{"formula": "BaIrP", "sg": "Cmce", "case": "(001) surface, 3.8 Å film", "xc": "r²SCAN", "computed minimum direct band gap [eV]": 0.928}
{"formula": "F6 Li2 Nb1(101̄0)", "sg": "P3̄1m", "case": "slab thickness = 12.8 Å", "xc": "PET-MAD-S 1.6 (machine-learned potential)", "surface energy [J/m2]": 0.39}
{"formula": "AgAu3In8", "sg": "P422", "xc": "PET-OMat-S (machine-learned potential)", "ΔEf [eV per atom]": -0.14}
{"formula": "Br1 Cs1 O4", "sg": "I4₁/amd", "case": "neutral missing oxygen atom (V_O), 24-atom supercell, referenced to the pure elements", "xc": "TM", "defect formation energy [eV]": -0.48}